Simulation summary

## α-cristobalite SiO2(101) with 4.9 single silanols per nm², reaction O-Zr(NMe2)3* + H → O-Zr(NMe2)2* + HNMe2 (ligand's removal by a hydrogen atom; following O-H* + Zr(NMe2)4 → O-Zr(NMe2)3* + HNMe2; the grafted Zr is bonded to one O and one OH of the surface), 1.63 nm² cell
HSE06-D3(BJ)//r2SCAN+rVV10 results
remark: not checked against measurements; a lower path may exist; an electron probably moves on adsorption; the surface has already gained unpaired spins
Ea from the adsorbed state: 0.19 eV